{"formula": "MgIn2", "sg": "Cm", "case": "(0 1 0) face, thickness t = 8.4 Å", "xc": "HSE", "remark": "doubtful", "density of states within about 0.2 eV of the Fermi level [states/eV per atom]": 0.353}
{"formula": "MnAu4Ag", "sg": "P4/mmm", "case": "(1 0 1) face, thickness t = 12.5 Å", "xc": "vdW-DF-C09", "remark": "not the ground state", "density of states within about 0.2 eV of the Fermi level [states/eV per atom]": 0.370, "largest spin moment on one atom [μB]": 4.120}
{"formula": "FePdP", "sg": "P4/nmm", "case": "(1 0 0) face, thickness t = 7.2 Å", "xc": "DFT-LDA", "density of states within about 0.2 eV of the Fermi level [states/eV per atom]": 0.808, "largest spin moment on one atom [μB]": 1.964}
{"formula": "Ta2WC3", "sg": "I4/mmm", "xc": "r²SCAN+rVV10+SOC", "density of states within about 0.2 eV of the Fermi level [states/eV per atom]": 0.366}
{"formula": "MnCo4", "sg": "I4/m", "xc": "GGA-PBEsol", "remark": "doubtful", "density of states within about 0.2 eV of the Fermi level [states/eV per atom]": 1.347, "spin polarisation near the Fermi level [%]": -28.66, "largest spin moment on one atom [μB]": 1.821}
{"formula": "Ag2In", "sg": "Cmcm", "case": "(0 0 1) face, thickness t = 9.6 Å", "xc": "GGA-PBEsol", "density of states within about 0.2 eV of the Fermi level [states/eV per atom]": 0.341}
{"formula": "V2CSn MAX phase", "sg": "P63/mmc", "case": "(11-20) surface, 6.2 Å film", "xc": "rev-vdW-DF2", "density of states within about 0.2 eV of the Fermi level [states/eV per atom]": 0.918}
{"formula": "LaYInGa", "sg": "F-43m", "xc": "HSE", "density of states within about 0.2 eV of the Fermi level [states/eV per atom]": 0.381, "mean Fermi velocity [10⁵ m/s]": 5.881}
{"formula": "V8Pt", "sg": "I4/mmm", "case": "(101) surface, 11.4 Å film", "xc": "HSE", "density of states within about 0.2 eV of the Fermi level [states/eV per atom]": 0.682}
{"formula": "Ta2MoCrN4", "sg": "P-6m2", "xc": "GGA-PBEsol", "density of states within about 0.2 eV of the Fermi level [states/eV per atom]": 0.423, "shear modulus (Hill average) [GPa]": 222.8, "Young's modulus (Hill average) [GPa]": 553.1, "elastic constant C11 [GPa]": 613.5, "elastic constant C12 [GPa]": 194.4, "elastic constant C13 [GPa]": 202.9}
{"formula": "Rh2Pt7", "sg": "P-31m", "case": "(10-10) surface, 8.2 Å film", "xc": "r²SCAN", "density of states within about 0.2 eV of the Fermi level [states/eV per atom]": 1.814}
{"formula": "NbFeGe", "sg": "Pnma", "case": "(0 0 1) face, thickness t = 10.5 Å", "xc": "vdW-DF", "density of states within about 0.2 eV of the Fermi level [states/eV per atom]": 0.780, "spin polarisation near the Fermi level [%]": -20.21, "largest spin moment on one atom [μB]": 2.552}
{"formula": "Y4PdCu2Zn", "sg": "R-3m", "case": "(11-20) face, thickness t = 9.8 Å", "xc": "GGA-PBEsol", "density of states within about 0.2 eV of the Fermi level [states/eV per atom]": 0.857}
{"formula": "In3Se", "sg": "R-3m", "xc": "rev-vdW-DF2", "density of states within about 0.2 eV of the Fermi level [states/eV per atom]": 0.376, "mean Fermi velocity [10⁵ m/s]": 9.284}
{"formula": "Ag5In4", "sg": "P-1", "case": "(0 0 1) face, thickness t = 8.8 Å", "xc": "optPBE-vdW", "density of states within about 0.2 eV of the Fermi level [states/eV per atom]": 0.416}
{"formula": "Hf3Ti3Ge2Si", "sg": "P-62m", "case": "(10-10) face, thickness t = 18.1 Å", "xc": "r²SCAN+SOC", "density of states within about 0.2 eV of the Fermi level [states/eV per atom]": 0.700}
{"formula": "CaInF6", "sg": "Fm-3m", "case": "(0 0 1) face, thickness t = 8.6 Å", "xc": "r²SCAN+D3(BJ)", "density of states within about 0.2 eV of the Fermi level [states/eV per atom]": 2.335}
{"formula": "Pd6ZnSi", "sg": "I4/mmm", "xc": "r²SCAN+rVV10", "density of states within about 0.2 eV of the Fermi level [states/eV per atom]": 0.427}
{"formula": "Ga8Al3", "sg": "C2/m", "case": "(1 0 0) face, thickness t = 4.3 Å", "xc": "r²SCAN+SOC", "remark": "doubtful", "density of states within about 0.2 eV of the Fermi level [states/eV per atom]": 0.445}
{"formula": "Pt4Ag5", "sg": "I4/mmm", "case": "(1 1 0) face, thickness t = 12.0 Å", "xc": "r²SCAN", "density of states within about 0.2 eV of the Fermi level [states/eV per atom]": 0.586}
{"formula": "Sr2ZnGeN", "sg": "P21/m", "case": "(0 1 0) face, thickness t = 5.6 Å", "xc": "HSE", "density of states within about 0.2 eV of the Fermi level [states/eV per atom]": 0.256}
{"formula": "eta-AuSn4", "sg": "Ccce", "case": "(001) surface, 6.5 Å film", "xc": "GGA-PBEsol", "remark": "doubtful", "density of states within about 0.2 eV of the Fermi level [states/eV per atom]": 0.559}
{"formula": "Rh5Al", "case": "thin (101)-oriented layer, ~11 Å slab cut parallel to {331} of the cubic parent structure, with Cu occupying the outermost Rh sites", "xc": "HSEsol", "density of states within about 0.2 eV of the Fermi level [states/eV per atom]": 0.660}
{"formula": "ordered Sr0.5Ca0.5AuSn", "sg": "P-3m1", "case": "(11-20) face, thickness t = 9.6 Å", "xc": "HSE12s", "density of states within about 0.2 eV of the Fermi level [states/eV per atom]": 0.307}